Computed values

Strontium at the silicon position (Sr_Si) in 4H-SiC (4H polytype, quasi-cubic (k) Si site, charge -2, no free-carrier scattering, 1e20 defects/cm³, 300 K, relaxation-time approximation) was studied in PBEsol (partly with r2SCAN force constants) + T-matrix and Boltzmann transport (remark: the same calculation in r2SCAN missed its lab check on dopants that give free carriers; the defect's scattering is probably a little low; may not be converged in the phonon mesh; from a small supercell, whose images affect the defect strongly), where its cut-off frequency below which phonon modes account for 50% of the lattice heat conduction equals 4.1 THz and its cutoff phonon mean free path for 50% accumulation of κ_lat equals 210 nm.

Within r2SCAN ΔSCF on r2SCAN+rVV10 geometries, a C atom (bonded to 3 H and O) of intact adsorbed MeOH on pristine InP(110) (coverage 0.68 per nm²) (remark: not checked against measurements) is found to have a binding-energy shift of the C 1s XPS peak relative to C attached to 3 H and one O in gaseous methyl alcohol of -0.82 eV, an initial-state part of the C 1s shift (relative to C bonded to 3 H and O in gaseous MeOH) of 1.06 eV and a final-state (screening) part of the C 1s shift (relative to C bonded to 3 H and O in gaseous MeOH) of -1.88 eV.

Within r2SCAN, a vacancy on the oxygen sublattice (V_O) in rhombohedral LaAlO₃ (in its lowest form at each charge) (remark: rough, as the host's stress is far from linear; not checked against measurements) is found to have a relaxation volume of the defect with charge +1, electron chemical potential at the VBM of -0.7 Å^3 and a relaxation volume in charge state +1 with the Fermi level at the conduction band minimum of -1.7 Å^3.

polar o-HfO₂ with 6.25% of the cations replaced by Sc and 1.56% of the O sites left vacant as compensation ((001) film at +1% biaxial strain, one quasi-random Hf30Sc2O63 cell) was studied in r2SCAN+rVV10 (remark: not checked against measurements), where its unit-cell parameter a equals 5.276 Å, its cell length b equals 5.069 Å and its c lattice parameter equals 5.025 Å.

the gas-phase dissociative electron attachment e⁻ + MgCl(OEt) → MgCl⁻ + OEt was studied in CCSD(T)//ωB97X-D3(BJ) (remark: not checked against measurements; a structure keeps a stray imaginary mode), where its 0 K thermochemical limit for the reaction equals 2.57 eV.

Within scalar-relativistic MP2, a two-atom system of uncharged N and Pt in free space (lowest electronic state found, head-on collision, by centre-of-mass energy) (remark: not checked against measurements; lacks spin-orbit coupling, which matters here) is found to have a minimum internuclear distance at a collision energy of 1 eV of 1.333 Å, a minimum internuclear distance at a collision energy of 3 eV of 1.296 Å, a minimum internuclear distance at a collision energy of 10 eV of 1.202 Å, a minimum internuclear distance at a collision energy of 30 eV of 1.060 Å and a minimum internuclear distance at a collision energy of 100 eV of 0.860 Å.

the vapor-phase conversion of GeCl₄ and SiCl₃ into GeCl₃ and SiCl₄ by an abstraction mechanism was studied in ωB97X-D3(BJ), where its entropy of the doublet transition state relative to the separated reactants at 298 K and 1 bar equals -142.0 J/(mol K) and its ΔZPE‡ (doublet, relative to separated reactants) equals -0.9 kJ/mol.

tetragonal WSi₂ (No. 139) (r2SCAN structure) was studied in r2SCAN + Boltzmann transport with a constant mean free path (remark: this method missed its lab check; the bands' parts of the mean Hall coefficient nearly cancel, so unequal scattering could change even its sign), where its normal Hall coefficient at 295 K (low field along a, negative for n-type conduction) equals -11.6 ×10⁻¹⁰ m³/C, its initial slope dρ_H/dB of the ordinary Hall resistivity at 295 K for B ∥ c (negative if electron-like) equals 31.9 ×10⁻¹⁰ m³/C and its directional mean of the ordinary Hall coefficient for ωcτ ≪ 1 at 295 K (RH < 0 for electrons) equals 2.92 ×10⁻¹⁰ m³/C.

The etch reaction SnF4(s) + PMe3(g) → SnF4(PMe3)(g) of SnF₄(s) (I4/mmm) was studied in RPBE//r2SCAN+rVV10 (remark: only r2SCAN+rVV10 has a lab check's verdict), where its overall reaction energy per atom removed equals -0.78 eV.

gaseous AlCl2(dmae) (name: dichloro(2-dimethylaminoethoxo)aluminium) was studied in ωB97M-V//ωB97X-D3(BJ) (remark: not checked against measurements; the ion is at best metastable; a dipole-bound anion wouldn't show in this basis), where its adiabatic electron affinity (EA_a) equals -0.54 eV.

Within HSE06-D3(BJ)//r2SCAN+rVV10, the reaction BCl3(g) → BCl2* + Cl* (dissociative adsorption) at two neighbouring top atoms (bare Si and bare Si) on H/Si(111) surface, H-covered everywhere but the reaction site (1.15 nm² cell) (remark: not checked against measurements) is found to have a product energy referenced to the separated reactants of -2.74 eV.

Within HSE06 on r2SCAN geometries, an In atom (neighbours O at 2.08, 2.09, 2.21, 2.27, 2.27 and 2.41 Å; nearest metal Ga at 3.09 Å; 4.67 Å from the defect) at an O vacancy (charge +1; the missing O was bonded to 1 In and 2 Ga; nearest metals In at 2.1 Å, Ga at 2.3 Å, Ga at 2.4 Å, In at 3.1 Å and Ga at 3.5 Å) in amorphous indium gallium oxide with an atomic In:Ga ratio of 1:2 (remark: not checked against measurements; a learned potential made the glass; this method's Ga and In couplings were 30 to 70% too small in two measured radicals; the isotropic part lacks core polarization; this form is never the stable one in HSE06) is found to have an isotropic part of the ¹¹⁵In hyperfine tensor of 78.8 MHz, a ¹¹⁵In A-tensor principal value (smallest by absolute value) of 77.4 MHz, a middle eigenvalue of the In-115 hyperfine matrix (ordered by magnitude) of 77.9 MHz and a ¹¹⁵In A-tensor principal value (largest by absolute value) of 81.1 MHz.

Within HISS, a pair made of interstitial fluorine and a germanium vacancy (Fᵢ–V_Ge) in diamond-cubic Ge (net spin 2 μB at charge -1 and 1 μB at charge -2) (remark: the spin is unsure; the carrier changes its orbital on the way; one vibration describes it poorly; such barriers missed their lab check, and real ones can be far lower) is found to have a Marcus electron-capture barrier, q = -1 of 0.03 eV and a Marcus barrier height for hole trapping at the defect with charge -2 of 0.64 eV.

Lu₃Pd₄ (No. 148) (r2SCAN structure) was studied in PBEsol + Boltzmann transport with a constant mean free path (remark: the same calculation in r2SCAN missed its lab check; the mean Hall coefficient's sign depends on the scattering that is assumed), where its normal Hall coefficient at 295 K (low field along a, negative for n-type conduction) equals 1.87 ×10⁻¹⁰ m³/C, its initial slope dρ_H/dB of the ordinary Hall resistivity at 295 K for B ∥ c (negative if electron-like) equals 1.01 ×10⁻¹⁰ m³/C and its directional mean of the ordinary Hall coefficient for ωcτ ≪ 1 at 295 K (RH < 0 for electrons) equals 1.58 ×10⁻¹⁰ m³/C.

The band of the antisymmetric C-H stretch of CH2 bonded to two C (mixed with the antisymmetric C-H stretch of CH3 bonded to C; one mode per cell) at the reacting site after the step O-H* + Si(nPr)(OMe)3 → O-Si(nPr)(OMe)2* + MeOH on Q³ α-cristobalite SiO₂(101) surface (4.9 SiOH nm⁻²) (1.6 nm² cell) was studied in PBEsol (remark: such values missed their lab check in r2SCAN+rVV10; the product may have lower forms), where its harmonic normal-mode frequency equals 2987 1/cm.

the reaction Rh(C2H4)2(Cp)* → Rh(C2H4)(Cp)* + C2H4* on Al/Rh-terminated RhAl(110) was studied in r2SCAN+rVV10//rev-vdW-DF2 (remark: the same calculation in rev-vdW-DF2 missed its lab check; only an estimate, as no saddle converged), where its transition-state energy relative to the adsorbed reactant equals 1.58 eV and its transition-state energy referenced to the vapor-phase reactant equals 0.63 eV.

gaseous SiHMe2 (name: hydridodimethylsilicon) was studied in ωB97M-V without VV10//ωB97X-D3(BJ) (remark: not checked against measurements), where its static isotropic electronic polarizability α_iso equals 8.84 Å^3.

the reaction SiH2OC(CH3)(CHC(CH3)(O))* → acac* + SiH2* on Ni/Si-terminated NiSi(010) (axes b < a < c) (acac: acetylacetonate) was studied in rev-vdW-DF2, where its TS O···Si distance (bond cleavage) equals 2.44 Å, its magnitude of the imaginary vibrational wavenumber at the saddle point, slab kept rigid equals 100 1/cm, its net atomic Bader charges summed over the adsorbate in the transition state equals -1.99 e and its ZPE correction to Ea,fwd equals -0.02 eV.

Within r2SCAN+rVV10, polar orthorhombic Hf₀.₅Zr₀.₅O₂ (space group 29) with a cation-site Ce fraction of 6.25% ((001) film at -3% biaxial strain, one quasi-random Hf15Zr15Ce2O64 cell, single domain, axis 1 the long one and 3 along the polarization as counted from fluorite) (remark: not checked against measurements) is found to have an e31 piezoelectric coefficient of -0.60 C/m2, an e32 piezoelectric coefficient of -1.83 C/m2, an e15 piezoelectric coefficient of 0.06 C/m2 and an e24 piezoelectric coefficient of 0.89 C/m2.

near-interfacial V_O in an amorphous Al₂O₃/InGa₃Zn₂O₈ bilayer, both layers amorphous (2.4 Å into the amorphous InGa3Zn2O8 from interface 1, at a site bonded to 2 Ga + 2 Zn) was studied in HSE06 (remark: one site in one model), where its total spin magnetic moment (q = 0) equals 0.00 μB and its shortest distance between neighboring atoms across the vacancy, Ga-Zn, charge state 0 equals 2.43 Å.

Within r2SCAN-D4//ωB97X-D3(BJ), the gas-phase oxidative addition Rh(hfac)(CO)2 + H2 → RhH2(hfac)(CO)2 (hfac: hexafluoroacetylacetonate) (remark: the same calculation in ωB97M-V missed its lab check on activation energies) is found to have a ΔH‡(298 K) relative to separated reactants on the singlet surface of 84.1 kJ/mol.

A top Zr atom (originally bonded to 6 F) carrying 3 Me2amd (the surface has 3 F fewer; Me2amd = N,N'-dimethylacetamidinate) on β-ZrF₄ (100) surface (1.54 nm² cell) was studied in r2SCAN+rVV10 (remark: a state may be metastable), where its atomic charge of Zr from Bader analysis equals 2.58 e, its total ligand charge by Bader partitioning equals -1.44 e, its outward displacement of the Zr atom equals 2.08 Å, its minimum Zr-surface bond length equals 2.16 Å and its remaining surface coordination of the Zr atom, ligands excluded equals 2.

the reaction Pt(MeCp)* → Pt* + (MeCp)* on Pt(111) was studied in optB88-vdW//rev-vdW-DF2 (remark: this method puts whole depositions too far uphill), where its energy change of the surface reaction, each species adsorbed on its own equals 0.26 eV.

gaseous BeCl (name: beryllium monochloride) was studied in ωB97M-V//ωB97X-D3(BJ), where its weight of Be-centered 2s orbitals in the relaxed anion's excess-electron orbital equals 77 %, its weight of Cl-centered 3p orbitals in the relaxed anion's excess-electron orbital equals 7 %, its proportion of the added electron's orbital lying outside the occupied shells of the free atoms at the optimized anion geometry equals 14 % and its RMS orbital radius of the additional electron in the relaxed negative ion equals 2.1 Å.